Task: estimate the CCSD(T)//ωB97X-D3(BJ) result for the gas-phase dissociative ionization e⁻ + IrO3 → IrO2 + O⁺ + 2 e⁻ (remark: not checked against measurements; spin-contaminated).
Answer: thermochemical threshold energy at 0 K 17.66 eV

Task: estimate the ωB97M-V//ωB97X-D3(BJ) result for the unimolecular decomposition Mo(CO)5(PH3)⁻ → PH3 + Mo(CO)5⁻ in vacuum (remark: not checked against measurements; the ion is at best metastable).
Answer: dissociation energy at 0 K -0.10 eV

Task: estimate the r²SCAN result for an In atom (bonded to 6 O; 3.88 Å from the defect) at an O vacancy (charge 0; the missing O was bonded to 1 In, 1 Ga and 1 Zn; nearest metals Ga at 1.5 Å, Zn at 1.8 Å, In at 1.8 Å, In at 3.4 Å and Zn at 3.4 Å) in a-InGaZnO4 (cooling rate 3 K/ps) (remark: such values missed their lab check, which had only other elements; a learned potential made the glass).
Answer: quadrupole coupling C_Q of ¹¹⁵In 207 MHz and field-gradient asymmetry η 0.51

Task: estimate the HSE result for Tl on Si's site in diamond cubic Si (space group Fd-3m) (charge 0, spin 1/2, about C3v symmetry, nucleus: Tl with 4 Si at 2.52 to 2.64 Å, part of the defect, 2.64 Å from the atom with the most spin) (remark: probably depends on the cell's size; the isotropic part lacks core polarization).
Answer: principal ²⁰⁵Tl hyperfine value (smallest in size) -568 MHz, principal ²⁰⁵Tl hyperfine value (middle in size) -1800 MHz and principal ²⁰⁵Tl hyperfine value (largest in size) -1800 MHz

Q: What does r2SCAN+rVV10 give for Hf0.5Zr0.5O2 in the tetragonal P42/nmc phase with 12.5% cerium substitution on the cation sublattice (εxx = εyy = -2% referred to the polar phase's (001) plane, this phase's own lowest-energy orientation, one SQS realization, Hf14Zr14Ce4O64)?
A: The volume per cation site is 33.89 Å³ and the mean in-plane stress (positive if tensile) is -3.0 GPa.

Q: What does DFT-LDA give for a parallel bilayer of MoSe2 sliding from AbA BcB to AbA CaC stacking (at +4% biaxial strain, sites lettered from the bottom, anions in capitals) (remark: not checked against measurements)?
A: The energy of a shear domain wall (Frenkel-Kontorova model) is 0.982 eV/nm, the energy of a tensile domain wall (Frenkel-Kontorova model) is 1.581 eV/nm and the width of a tensile domain wall (Frenkel-Kontorova model) is 4.65 nm.

Task: estimate the r2SCAN ΔSCF on r2SCAN+rVV10 geometries result for a C atom (bonded to 3 C and Ru; C-C 1.43 to 1.50 Å, C-Ru 2.15 Å; one of 2 alike) of gaseous (2,4-dimethylpentadienyl)(ethylcyclopentadienyl)ruthenium (Ru(EtCp)(dmpd)) (isolated molecule) (remark: its lab check passed, but lacked some of these elements).
Answer: core-level C 1s binding energy (from the vacuum level, calibrated to one measured line) 290.20 eV, core-level C 1s binding-energy shift (relative to C bonded to 4 H in gaseous CH4) -0.64 eV, initial-state part of the C 1s shift (relative to C bonded to 4 H in gaseous CH4) 1.23 eV and final-state (screening) part of the C 1s shift (relative to C bonded to 4 H in gaseous CH4) -1.87 eV

Task: estimate the optB88-vdW//rev-vdW-DF2 result for the splitting of surface-bound CH3OH into surface-bound CH2OH and one H adatom on Mo(110) with C6H5C2H5 preadsorbed at an areal density of 1.7 nm⁻² (1.75 nm² cell, PhEt: ethylbenzene) (remark: the same calculation in rev-vdW-DF2 missed its lab check on clean surfaces' barriers; the search may have missed a lower arrangement of the layer; the clean surface's cell may differ in width).
Answer: energy of the transition state less that on the clean surface, both relative to the gas 0.13 eV

Q: What does DD-PBE0 + transition-state theory with r2SCAN prefactors give for a-Ga-Zn-O (Ga:Zn = 2:1) containing an H_i defect (168-atom supercell, sample 1) (remark: a learned potential made the glass; the activation energy is too high, to judge by measurements)?
A: The log10 of the defect's diffusivity in cm²/s (at 100 °C, Fermi level at the conduction band minimum, with trapping at charge -1) is -31.0, the log10 of the defect's diffusivity in cm²/s (at 200 °C, Fermi level at the conduction band minimum, with trapping at charge -1) is -24.5, the log10 of the defect's diffusivity in cm²/s (at 300 °C, Fermi level at the conduction band minimum, with trapping at charge -1) is -20.2 and the log10 of the defect's diffusivity in cm²/s (at 400 °C, Fermi level at the conduction band minimum, with trapping at charge -1) is -17.2.

Q: What does scalar-relativistic r2SCAN give for the Be + Lu system (two neutral atoms in free space) (lowest electronic state obtained, classical binary collision, repulsive part of the potential only, lutetium on beryllium at rest, incident energy in the lab frame) (remark: not checked against measurements)?
A: The nuclear stopping cross section (at 2041 eV) is 452 eV Å², the nuclear stopping cross section (at 6124 eV) is 744 eV Å², the nuclear stopping cross section (at 20414 eV) is 1150 eV Å² and the nuclear stopping cross section (at 61243 eV) is 1520 eV Å².

Task: estimate the r2SCAN with HSE06 band edges result for Ca on the Zn site in ZnO (dopant-favourable growth limit, (Δμ_Ca, Δμ_Zn) = (-3.13, 0) eV with respect to the elements) (remark: not checked against measurements).
Answer: formation energy with Fermi level at valence band top (charge 0) 0.61 eV and formation energy with Fermi level in mid gap 0.61 eV

Q: What does harmonic transition-state theory on r2SCAN+rVV10//rev-vdW-DF2 give for CCO* dissociation into CO* and C* on Ru(10-15) (remark: the same calculation in rev-vdW-DF2 missed its lab check on barriers)?
A: The log10 of the forward rate constant in s⁻¹ (200 °C) is 7.4, the log10 of the forward rate constant in s⁻¹ (300 °C) is 8.6, the log10 of the forward rate constant in s⁻¹ (400 °C) is 9.4 and the log10 of the backward rate constant in s⁻¹ (300 °C, per site at unit coverages) is 3.3.

Q: What does ωB97M-V//r2SCAN+rVV10 give for the reaction Hf* + 4 F* + CH4(g) → Hf vacancy + HfF3(CH3)(g) + HF(g) at a top Hf atom (originally bonded to 6 F) on amorphous HfOF2 (1.39 nm² supercell) (remark: r2SCAN+rVV10 missed its lab check on which materials etch; one site of one small amorphous model)?
A: The overall reaction energy per atom removed is 5.26 eV.

Q: What does rev-vdW-DF2 give for an ordered monolayer of the aminosilane C12H29NSi (O-H* + R-SiMe2(NMe2) → O-SiMe2R* + HNMe2, R = octyl) on α-Al2O3(0001) hydroxylated to 15.3 bridge-bonded OH per nm² (packing density 2.56 molecules/nm², 2 per supercell) (remark: this kind of calculation missed its lab check)?
A: The monolayer thickness (from the uncoated surface's top atom to the molecules', not counting H) is 9.9 Å.

Task: estimate the optB88-vdW//rev-vdW-DF2 result for SiHSiH adsorbed on the Rh (111) facet (remark: the same calculation in rev-vdW-DF2 missed its lab check; some starts fell apart, so it may be short-lived).
Answer: formation energy (against SiH4(g) and H2(g)) -2.90 eV

Q: What does r2SCAN+rVV10 give for the reaction P-O + H2 → P-H + H-O of one molecule with one P-O bond in BPSG oxide with atomic ratios B/Si = 3/14 and P/Si = 2/14 (simulation cell Si28B6P4O75) (single representative site, bond length 1.56 Å, bond angle 143° at the leaving O, nearest neighbors 4 O for the attacked P and 1 P and 1 Si for the leaving O) (remark: the glass is a bond-switching model)?
A: The theoretical gap of the cell at Γ (before the molecule comes) is 5.71 eV, the theoretical gap of the cell at Γ (with the molecule beside it, before it reacts) is 5.80 eV and the theoretical gap of the cell at Γ (in the product) is 5.78 eV.

Task: estimate the ωB97M-V//r2SCAN+rVV10 result for tricarbonyl(trimethylenemethane)ruthenium adsorbed on a full inhibitor layer of HCOOH (bound by HCOOH + OH* → CHO2* + H2O; 4.1 per nm²), less one molecule per cell, on amorphous SiO2 surface bearing 4.1 OH groups per nm² (surface cell area 1.45 nm²) (remark: not checked against measurements; one patch of a glass that a learned potential made; the slab has a lower form).
Answer: molecular adsorption energy (negative if bound) -0.63 eV

Q: What does PBE0-D3(BJ)//ωB97X-D3(BJ) give for the gas-phase dissociation Ga(OMe)3 → Ga(OMe)2 + OCH3 (remark: not checked against measurements)?
A: The bond dissociation energy at 0 K is 3.45 eV.

Q: What does B2GP-PLYP-D3(BJ)//ωB97X-D3(BJ) give for gaseous Ru(acac)(CO)⁻ (triplet, anion of: (acetylacetonato)(carbonyl)ruthenium) (remark: the singlet is spin-contaminated, so the true gap may differ much; a ground state's spin is unsure)?
A: The electronic energy of the singlet relative to the triplet is 0.17 eV.

Q: What does r2SCAN+rVV10 give for wurtzite GaN alloyed with Lu at 50% of the cation sites (fully relaxed, single Ga24Lu24N48 SQS) (remark: not checked against measurements)?
A: The electromechanical coupling kt² is 21.4 %.

Task: estimate the B2GP-PLYP-D3(BJ)//ωB97X-D3(BJ) result for the gas-phase ion-pair formation e⁻ + SnEtCl → SnEt⁺ + Cl⁻ + e⁻ (remark: not checked against measurements).
Answer: thermochemical threshold energy at 0 K 7.12 eV

Q: What does r²SCAN give for Au2InGa2 (space group P63/mmc) (remark: not checked against measurements)?
A: The electron-phonon coupling constant λ is 0.460, the transport electron-phonon coupling constant λ_tr (along a) is 0.424, the transport electron-phonon coupling constant λ_tr (along c) is 0.465 and the logarithmic average phonon energy ω_log is 8.93 meV.

Q: What does rev-vdW-DF2 give for solid W(iPr-amd)(C5Me5)(NtBu) (molecular crystal, space group Pnma, 4 formula units per primitive cell)?
A: The density is 1.531 g/cm³, the shortest lattice constant is 9.176 Å, the middle lattice constant is 14.620 Å and the longest lattice constant is 17.186 Å.

Q: What does r²SCAN give for the Σ25 (710)[001] symmetric tilt grain boundary in bcc W (remark: this method missed its lab check)?
A: The grain boundary energy is 2.242 J/m² and the excess volume per area is 0.21 Å.

Task: estimate the r2SCAN+rVV10 result for one N2 molecule in porous carbon-doped oxide (SiCOH) with a methyl-to-silicon ratio of 2:3 (Si27C18O45H54 supercell) (at the transition state in the bottleneck of one simulation cell, centered 2.7 Å from the nearest atom of the unperturbed glass, shortest contact N···H 2.87 Å) (remark: the glass is a bond-switching model; the top is approximate, as no saddle converged).
Answer: Bader charge of the molecule -0.01 e, bond length in the molecule 1.112 Å, largest displacement of an atom of the glass 0.16 Å and strain energy of the glass 0.00 eV

Task: estimate the r2SCAN with HSE06 band edges result for Bi on Ta's site in B-Ta2O5 (space group C2/c) (with the pure elements as reservoirs) (remark: not checked against measurements).
Answer: formation energy with Fermi level in mid gap 8.44 eV and most stable charge with Fermi level in mid gap -2 e

Q: What does r2SCAN+rVV10 give for hydroxylated monoclinic ZrO2 (-111) surface with 4.5 bridging OH/nm², after uptake of 4.5 HCl/nm² (1.33 nm² supercell) (remark: a rebuilt layer, which a real surface needn't reach)?
A: The highest occupied level of the slab (relative to vacuum) is -7.70 eV and the lowest unoccupied level of the slab (relative to vacuum) is -3.80 eV.

Task: estimate the HSE result for interstitial W in monoclinic HfO2 (space group P21/c) (charge +3, spin 1/2, about C1 symmetry, nucleus: O with 1 W at 2.05 Å and 3 Hf at 2.17 to 2.19 Å, 2.05 Å from the atom with the most spin).
Answer: isotropic ¹⁷O hyperfine coupling a -1.48 MHz, axial ¹⁷O hyperfine coupling b (A∥ = a + 2b) -7.67 MHz, net spin on the atom (in its Voronoi cell) 0.058 electrons and net p spin on the atom (in its PAW sphere) 0.020 electrons

Task: estimate the r²SCAN result for H interstitial near the amorphous HfO2/amorphous InGa3Zn2O8 interface (3.3 Å into the amorphous InGa3Zn2O8 from interface 2, bonded to 1 O at charge +1, bonded to 1 O at charge -1, Fermi level at the VBM of amorphous InGa3Zn2O8, against H2 molecules) (remark: one site in one model; includes a wider rearrangement of the stack; not converged with the cell's size; its depth differs with its charge; not checked against measurements).
Answer: formation energy (charge +1) -2.48 eV

Task: estimate the r2SCAN ΔSCF on HSE06 geometries result for an O atom (bonded to 3 Hf at 1.94 to 2.09 Å; 5.5 Å into the amorphous HfO2 from the interface) in a stack of overlayer of HfO2 on (001)-oriented InAs terminated by indium atoms (remark: atoms' shifts narrowly missed their lab check; one small model of the interface).
Answer: core-level O 1s binding-energy shift (relative to the mean line inside the amorphous HfO2) -0.11 eV

Q: What does transition-state theory with Eckart tunneling on r2SCAN-D4//ωB97X-D3(BJ) give for the gas-phase silylation TiCpCl3 + Si2H6 → Ti(SiH3)CpCl2 + SiH3Cl (remark: not checked against measurements)?
A: The log10 of the rate constant in cm³ molecule⁻¹ s⁻¹ (100 °C, high-pressure limit) is -43.9, the log10 of the rate constant in cm³ molecule⁻¹ s⁻¹ (200 °C, high-pressure limit) is -38.0, the log10 of the rate constant in cm³ molecule⁻¹ s⁻¹ (300 °C, high-pressure limit) is -34.1 and the log10 of the rate constant in cm³ molecule⁻¹ s⁻¹ (400 °C, high-pressure limit) is -31.3.

Task: estimate the binary-encounter-Bethe (BEB) theory on Hartree-Fock orbitals with an ωB97M-V threshold result for gaseous Ga(dmae) (name: (2-dimethylaminoethoxo)gallium) (remark: not checked against measurements).
Answer: electron-impact ionization rate coefficient (Maxwellian electrons, kT = 2 eV) 6.5e-16 m³/s, electron-impact ionization rate coefficient (Maxwellian electrons, kT = 3 eV) 4.1e-15 m³/s, electron-impact ionization rate coefficient (Maxwellian electrons, kT = 5 eV) 2.3e-14 m³/s and electron-impact ionization rate coefficient (Maxwellian electrons, kT = 10 eV) 1.1e-13 m³/s